First-principles data

HSE06 gives LaYSi$_{2}$ [Amm2, #38] a volume of 23.7 Å³ per atom.
MACE-MPA-0 (machine-learned potential) gives LaSc$_{3}$Co$_{4}$Ge$_{2}$Si$_{2}$ [I4mm, #107] (remark: doubtful: it relaxed to a cell whose proportions differ from the given one's by over 8%) a volume of 17.0 Å³ per atom.